With r2SCAN, we obtain for a freestanding 1.91 nm (100) film of cubic osmium monosilicide (space group No. 221) (13 atomic layers, both faces Si-terminated, 300 K, current along [010]) (remark: not checked against measurements; magnetic here, unlike the bulk, perhaps spuriously; functionals differ widely on its moments; another spin state competes) a ballistic conductance per width (Fermi level shifted by -0.2 eV) of 13.7 G₀/nm, a ballistic conductance per width (Fermi level shifted by -0.1 eV) of 14.4 G₀/nm, a ballistic conductance per width (Fermi level shifted by +0.1 eV) of 11.7 G₀/nm and a ballistic conductance per width (Fermi level shifted by +0.2 eV) of 10.3 G₀/nm.
With BEEF-vdW on rev-vdW-DF2 geometries, we obtain for an ordered monolayer of the amine C12H27N (R-NH2 → RNH2*, R = dodecyl) on clean (10-10) facet of GaN (3.04 molecules per nm², 1 per cell) (remark: not checked against measurements; protons moved, so the layer isn't quite the equation's product) a reaction energy per molecule (from the uncoated surface and the gas, negative if favourable) of -2.54 eV.
With one-shot HSE06 on r²SCAN+rVV10 orbitals and geometries, we obtain for a slab model of the orthorhombic Pca21 HfO2 (010) surface (free-standing, 6 cation layers) (polar axis c, with 1 × (O replaced by 2 F) on each face per 26 Å² cell) (remark: not checked against measurements; the bare film is only metastable) an energy change from the bare film (per O replaced by 2 F, taking up HF and giving off H2O, negative if favorable) of -2.513 eV and a change in ionisation energy from the bare film (from the bulk band edge, mean of both faces) of 1.23 eV.
With DD-PBE0, we obtain for interstitial H in amorphous In-Ga-Sn oxide (In:Ga:Sn = 4:1:1) (155-atom sample no. 6, Fermi level at the conduction band minimum, against ½H2) (remark: a learned potential made the glass; the activation energy is too high, to judge by measurements on In-Ga-Zn oxides) a lowest formation energy plus long-range migration barrier (charge +1) of 0.17 eV.